| formula | space group | system | functional | work function [eV] |
|---|---|---|---|---|
| tetragonal Ni4Zn (1 1 0) surface | I4/m | 7.8 Å film | DFT-PBEsol | 4.60 |